DFT results

Within r2SCAN+rVV10, CsKAl6O4N4 [P-42_1m] is found to have a shear modulus of 43 GPa and a Young's modulus of 102 GPa.
Within r²SCAN, NiCu4Ge [P2_1/m] is found to have a shear modulus of 56 GPa and a Young's modulus of 151 GPa.
Ag2Nb3Se6 [Pbcn] was studied in r²SCAN, where its shear modulus equals 27 GPa and its Young's modulus equals 71 GPa.
Cs2CuSc3Se6 [P321] was studied in r2SCAN+rVV10, where its shear modulus equals 17 GPa and its Young's modulus equals 43 GPa.
YSnSi [Cmcm] was studied in r²SCAN, where its shear modulus equals 46 GPa and its Young's modulus equals 115 GPa.
Mg2Ti3O8 [P63mc] was studied in r²SCAN, where its shear modulus equals 70 GPa and its Young's modulus equals 181 GPa.
Within r²SCAN, Ca6HgSn2Te9 [P-31m] is found to have a shear modulus of 20 GPa and a Young's modulus of 52 GPa.
Within r²SCAN, Ba2Sc2(B2O5)(BO3)2 [P-1] is found to have a shear modulus of 47 GPa and a Young's modulus of 122 GPa.